First-principles data

Crystal & Space group & Case & Method & Remark & Direct multiphonon capture cross-section at 300 K (electron capture at charge -1) [cm²] \\
\hline
HfZrO4 & Pc & Ta on Hf's site, net spin 2 μB at charge -1 and 1 μB at charge -2 & HISS + one-dimensional multiphonon theory with HSE06 coupling & one charge is never the lowest (negative U); the carrier changes its orbital on the way; from an extrapolated curve; such values missed their lab check badly, and real capture can be far faster & 1.6e-24 \\